| crystal | functional | minimum bond length from adsorbed-species carbon to surface ruthenium [Å] | maximum C-C bond length within the adsorbate [Å] | internal C-H bond length of the adsorbate [Å] |
|---|---|---|---|---|
| CHCC(CH)CHC on Ru(10-15) | rev-vdW-DF2 | 2.03 | 1.48 | 1.10 |